Simulation summary

| compound | space group | method | bulk modulus [GPa] |
|---|---|---|---|
| A15 Ta3Ge | - | PBEsol | 205 |
| Cu2BeGeS4 | I-42m | r2SCAN | 89 |
| LuHf2B6 | R-3m | r2SCAN | 232 |
| TiTaReAu | P4/nmm | r2SCAN | 220 |
| BaMgPF | P4/nmm | r2SCAN | 52 |
| In5As3Te2 | P3m1 | r²SCAN+rVV10 | 38 |
| Ti16Ru15Sb | R3m | r2SCAN | 220 |
| RbLa2O2 | I4/mmm | r²SCAN+rVV10 | 19 |
| Mg2VRh4Al | Fd-3m | r2SCAN | 184 |
| LiB28N28 | P2/m | r²SCAN+rVV10 | 148 |
| ZnNb4S8 | F-43m | r2SCAN | 87 |
| LiTlCu2Cd2In2S8 | Pmm2 | r²SCAN+rVV10 | 59 |
| LuNiGe | Pnma | r2SCAN | 124 |
| LaInTi2Sb2O12 | P2/c | r2SCAN | 146 |
| Hf18Ti19Si17 | R3m | r2SCAN | 146 |
| Pt3Te8 | R-3 | r2SCAN | 53 |
| LaY3Se4 | P63/mmc | r²SCAN+rVV10 | 82 |
| Cd4Zn12S15 | I-43m | r²SCAN+rVV10 | 73 |
| Dy12Ti2Si10O41 | C2/m | r2SCAN | 143 |
| BaLaScOsSiO3 | P4/nmm | r2SCAN | 127 |
| Ba5In4Sn4Br2 | R-3m | r²SCAN+rVV10 | 34 |
| Zr2FeAl3 | R-3m | r2SCAN | 122 |
| LiMnPd14S16 | Cm | r2SCAN | 113 |
| TiFe14Co26Ni4Cu2Ga16Ge | Pm | r2SCAN | 186 |
| LaZnSbO | P4/nmm | r²SCAN+rVV10 | 69 |
| Cs8Fe8SnSi15O48 | P1 | r²SCAN+U | 36 |
| BaIrSn2Ge | I4mm | r2SCAN | 73 |
| HfTaC2 | R-3m | r2SCAN | 294 |
| Li6MgTe4 | P4_2/nmc | r2SCAN | 27 |
| Ba3Sr4Ge13 | P21/m | r2SCAN | 44 |
| Pb8Mo7O28(AsO4) | P-4 | r2SCAN | 74 |
| InAl2Sb3 | Cmc2_1 | r²SCAN+rVV10 | 53 |